{"compound": "Ga5N2P2As", "space_group": "R3m", "method": "PET-OMat-S (machine-learned potential)", "softest optical mode frequency at q = 0 (negative if unstable) [cm-1]": 48.68}
{"compound": "TaSi", "space_group": "Pnma", "system": "uniaxially strained by -1% along [001]", "method": "DFT (r2SCAN)", "softest optical mode frequency at q = 0 (negative if unstable) [cm-1]": 103.9}